Simulation summary

r2SCANh gives Y6Sc4Al2PN11 [P1] a calculated largest energy gap near the Fermi level of 1.299 eV and a calculated HOMO-LUMO gap of 1.299 eV.

HSE06 predicts that S(As)^0 in Cu2AgAsS4 [I-42m, tetragonal] (40-atom supercell) (remark: doubtful) has a calculated largest energy gap near the Fermi level of 0.555 eV.

HSE06 gives Ti substituting for Y (site 1 of 2) in La3YO6 [R-3] (1 in 4) a calculated largest energy gap near the Fermi level of 3.274 eV, a calculated HOMO-LUMO gap of 2.156 eV, a net spin magnetisation per cell of 1 Bohr magnetons and a maximum local spin moment of 0.844 Bohr magnetons.

HSE06 gives Tl(Sn) in SnGe3Te4 [R3m, rhombohedral] (substituted fraction x = 1/4) a calculated largest energy gap near the Fermi level of 0.212 eV and a calculated HOMO-LUMO gap of 0.000 eV.

r2SCAN gives Mg(Ag) in AgF [P63/mmc, hexagonal] (substituted fraction x = 1/18) a calculated largest energy gap near the Fermi level of 0.302 eV and a calculated HOMO-LUMO gap of 0.000 eV. In experiments on undoped AgF (Fm-3m), the band gap is 2.8 eV.

HSE06 predicts that Te(As) (next to 2 Ga and 2 In) in AlGaIn2As4 [P-4m2, tetragonal] (substituted fraction x = 1/16) has a calculated largest energy gap near the Fermi level of 0.863 eV and a calculated HOMO-LUMO gap of 0.000 eV.

r2SCANh gives S(Sn)^0 in SnHfS2Se2 [C2, monoclinic] (24-atom supercell) a calculated largest energy gap near the Fermi level of 0.683 eV and a calculated HOMO-LUMO gap of 0.683 eV.

HSE06 gives W(Ca) in Ga4CaO7 [C2/c, monoclinic] (substituted fraction x = 1/4) (remark: doubtful: the moment doesn't fit the electron count, so bands are partly filled on this k-mesh) a calculated largest energy gap near the Fermi level of 2.695 eV, a calculated HOMO-LUMO gap of 0.000 eV, a net spin magnetisation per cell of 3.25 Bohr magnetons and a maximum local spin moment of 1.693 Bohr magnetons.

r2SCAN predicts that YPS [Pnma, orthorhombic] has a calculated largest energy gap near the Fermi level of 0.509 eV and a calculated HOMO-LUMO gap of 0.509 eV.

PBEsol predicts that W2SeTe3 [P-3m1] has a calculated largest energy gap near the Fermi level of 0.394 eV and a calculated HOMO-LUMO gap of 0.394 eV.

HSE06 gives H(i)^0 in GeC [P63/mmc, hexagonal] (36-atom supercell) a calculated largest energy gap near the Fermi level of 0.846 eV and a calculated HOMO-LUMO gap of 0.000 eV.

PBE0 predicts that Pb(Sc) (site 2 of 2) in ScYO3 [R3, rhombohedral] (substituted fraction x = 1/8) has a calculated largest energy gap near the Fermi level of 3.208 eV, a calculated HOMO-LUMO gap of 2.019 eV, a net spin magnetisation per cell of 1 Bohr magnetons and a maximum local spin moment of 0.188 Bohr magnetons. In the lab, ScYO3 (phase not stated) shows a band gap of 5.8 eV (film, co-sputtered on Ge).